Simulation summary

Calculations on AlNa$_{2}$KP$_{2}$ (Ibam, orthorhombic) with r2SCAN+rVV10 yield an average Bader volume of K of 22.9 Å³, an average Bader volume of Na of 11.4 Å³, an average Bader volume of Al of 6.7 Å³ and an average Bader volume of P of 48.1 Å³. With r2SCAN+rVV10, we obtain for PuCl$_{3}$ (R-3, rhombohedral) a formation enthalpy of -2.41 eV per atom. Experiment gives PuCl3 (P63/m) a formation enthalpy of -230 kcal/mol (298 K). With r2SCAN+U, we obtain for cubic perovskite MnPbO$_{3}$ a mean atomic volume of 11.4 Å³ per atom. Calculations on C$_{13}$H$_{14}$BrN$_{3}$O$_{2}$ (P-1, triclinic) with r2SCAN+rVV10 shifted to the HSE06 gap yield a photon energy hν at the 1 per micron onset of direct absorption of 4.39 eV, a calculated absorption onset energy minus bandgap of 0.09 eV, a photon energy hν at the 10 per micron onset of direct absorption of 4.47 eV, a direct optical absorption coefficient α at λ = 589 nm of 0.00 per μm and a η$_{max}$ of an ideal 0.5 μm thick solar cell (direct transitions only) of 0.0 %. With r2SCAN+rVV10, we obtain for Pu$_{3}$CeTl$_{4}$Se$_{8}$ (R-3m, rhombohedral) a mean atomic volume of 30.1 Å³ per atom. With DFT (r2SCAN), we obtain for Bi$_{2}$Ti (Fddd, orthorhombic) a calculated band gap with SOC of 0.00 eV. With DFT (r2SCAN), we obtain for Al$_{2}$Zn$_{2}$ScLa (P-3m1, trigonal) a G of 56.7 GPa, an E of 136 GPa, a Poisson ratio (ν) of 0.20, a ρ of 4.90 g/cc, a K of 73.6 GPa and an A^U of 0.15. With DFT (r2SCAN), we obtain for AuAgBaGe$_{2}$ (I-4m2, tetragonal) a mean atomic volume of 22.8 Å³ per atom. With DFT (r2SCAN), we obtain for KPbVO4 (Pnma) an energy spacing of the two uppermost valence bands of 0.00 eV. Calculations on Mn$_{2}$YbAs$_{2}$ (P-3m1, trigonal) with DFT (r2SCAN) yield a d$_{NN}$(Mn–As) of 2.52 Å and a d$_{NN}$(Yb–As) of 2.97 Å. Calculations on BaSbAs$_{2}$ (C2/m, monoclinic) with r2SCAN+rVV10 yield an elastic modulus c$_{11}$ of 69.8 GPa, an elastic modulus c$_{12}$ of 23.3 GPa, an elastic modulus c$_{13}$ of 27.4 GPa, an elastic modulus c$_{22}$ of 75.9 GPa, an elastic modulus c$_{23}$ of 16.2 GPa and an elastic modulus c$_{33}$ of 70.4 GPa. With DFT (r2SCAN), we obtain for In$_{2}$ZnMg$_{9}$ (P4/mmm, tetragonal) a ρλ along the worst axis of 11.5 ×10⁻¹⁶ Ω m². With DFT (r2SCAN), we obtain for GaZnPdSr (R3m, rhombohedral) a DOS(E$_{F}$) of 0.46 per eV per atom. Calculations on Ir$_{2}$RhV$_{3}$ (P4/mmm, tetragonal) with DFT (r2SCAN) yield a volume-normalized absorption cross section of a small nanosphere in water (400–700 nm) of 7.8 μm²/μm³ and a volume-normalized absorption cross section of a small nanosphere in water (700–1350 nm) of 3.8 μm²/μm³. Calculations on Co$_{3}$Sr$_{3}$O$_{8}$ (Cm, monoclinic) with DFT (r2SCAN) yield a Curie–Weiss temperature of -355 K. With r2SCAN+rVV10, we obtain for In$_{2}$BiS$_{4}$ (Imma, orthorhombic) an orbital-resolved DOS at E$_{F}$ for Bi 6s (eV⁻¹ per Bi atom) of 0.003, an orbital-resolved DOS at E$_{F}$ for Bi 6p (eV⁻¹ per Bi atom) of 0.11, an orbital-resolved DOS at E$_{F}$ for In 5s (eV⁻¹ per In atom) of 0.32, an orbital-resolved DOS at E$_{F}$ for In 5p (eV⁻¹ per In atom) of 0.12 and an orbital-resolved DOS at E$_{F}$ for S 3p (eV⁻¹ per S atom) of 0.12. Calculations on PdNiSb$_{6}$ (C2/m, monoclinic) with r2SCAN+rVV10 yield a d$_{NN}$(Ni–Sb) of 2.56 Å and a d$_{NN}$(Pd–Sb) of 2.66 Å. Calculations on IrBaGe$_{2}$ (Cmcm, orthorhombic) with DFT (r2SCAN) yield an interband imaginary permittivity ε″ at 0.5 eV of 50, an interband imaginary permittivity ε″ at 0.75 eV of 29, an interband imaginary permittivity ε″ at 1 eV of 22, an interband imaginary permittivity ε″ at 1.25 eV of 17, an interband imaginary permittivity ε″ at 1.5 eV of 13 and an interband imaginary permittivity ε″ at 2 eV of 11. With DFT (r2SCAN), we obtain for Rh$_{3}$CuSr$_{2}$O$_{8}$ (Cm, monoclinic) an electron DOS effective mass of 10 m0, a N$_{c}$ at 300 K of 8.5e+20 per cm³, an energy separation to the next conduction band of the same spin of 0.21 eV, an effective mass of holes of 4.3 m0, an effective hole mass for density of states calculations of 6.0 m0 and a valence-band effective DOS at 300 K of 3.6e+20 per cm³. Calculations on SrMg6Sn6 (Immm) with DFT (r2SCAN) yield an orbital-resolved DOS at E$_{F}$ for Sr 4d (eV⁻¹ per Sr atom) of 0.43, an orbital-resolved DOS at E$_{F}$ for Sn 5s (eV⁻¹ per Sn atom) of 0.053 and an orbital-resolved DOS at E$_{F}$ for Sn 5p (eV⁻¹ per Sn atom) of 0.70. With DFT (r2SCAN), we obtain for Mg$_{2}$YLa$_{8}$ (C2/m, monoclinic) a net spin moment of 0.00 μB per atom. Calculations on BaPd2Bi (Pmmn) with r2SCAN+rVV10 yield an average Bader volume of Ba of 28.1 Å³, an average Bader volume of Pd of 23.0 Å³ and an average Bader volume of Bi of 31.1 Å³. Calculations on Zr$_{2}$YN$_{3}$ (I4/mmm, tetragonal) with DFT (r2SCAN) yield a DOS(E$_{F}$) of 0.25 per eV per atom. Calculations on Rb$_{2}$BiMoO$_{8}$P (Ibca, orthorhombic) with r2SCAN shifted to the HSE06 gap + SOC yield a refractive index at 589 nm for light polarized along a of 1.87, a refractive index n along [010] at λ = 589 nm of 1.90 and a refractive index n in the crystallographic c direction at λ = 589 nm of 1.87. Calculations on InZn$_{4}$Ca$_{2}$Ge$_{3}$ (P-4m2, tetragonal) with DFT (r2SCAN) yield a reflectance at a wavelength of 450 nm of 57 %, a reflectance at a wavelength of 550 nm of 49 %, a reflectance at a wavelength of 633 nm of 50 % and a reflectance at a wavelength of 650 nm of 50 %. With DFT (r2SCAN), we obtain for K$_{2}$WO$_{8}$ (R-3c, rhombohedral) a cohesive energy E$_{c}$ including the spin-orbit interaction of 4.15 eV per atom. With r2SCAN+rVV10, we obtain for C$_{14}$H$_{10}$N$_{4}$ (P-1, triclinic) an elastic modulus c$_{44}$ of 4.0 GPa, an elastic modulus c$_{55}$ of 16.9 GPa, an elastic modulus c$_{66}$ of 2.5 GPa, an elastic modulus c$_{14}$ of -0.2 GPa, an elastic modulus c$_{15}$ of 5.6 GPa and an elastic modulus c$_{16}$ of -1.3 GPa. With DFT (r2SCAN), we obtain for Zn$_{2}$Zr$_{9}$Hf (P4/mmm, tetragonal) an average Bader volume of Hf of 24.5 Å³, an average Bader volume of Zr of 20.7 Å³ and an average Bader volume of Zn of 23.3 Å³. Calculations on Bi$_{12}$GeO$_{20}$ (I23, cubic) with DFT (r2SCAN) yield an energy spacing of the two uppermost valence bands of 0.00 eV. Calculations on BiPtBaSb (Cmcm, orthorhombic) with r2SCAN+rVV10 yield an orbital-resolved DOS at E$_{F}$ for Ba 5d (eV⁻¹ per Ba atom) of 0.22, an orbital-resolved DOS at E$_{F}$ for Pt 5d (eV⁻¹ per Pt atom) of 0.24, an orbital-resolved DOS at E$_{F}$ for Bi 6s (eV⁻¹ per Bi atom) of 0.030, an orbital-resolved DOS at E$_{F}$ for Bi 6p (eV⁻¹ per Bi atom) of 0.42, an orbital-resolved DOS at E$_{F}$ for Sb 5s (eV⁻¹ per Sb atom) of 0.066 and an orbital-resolved DOS at E$_{F}$ for Sb 5p (eV⁻¹ per Sb atom) of 0.31. Calculations on AgNa$_{3}$H$_{4}$ (Pmn2$_{1}$, orthorhombic) with DFT (r2SCAN) yield an electron effective mass along the c axis of 0.43 m0, an electron effective mass along a of 0.62 m0 and a b-axis electron effective mass of 2.5 m0. Calculations on TcK$_{6}$F$_{12}$ (P-1, triclinic) with DFT (r2SCAN) yield a μ$_{0M}$ of 0.098 T.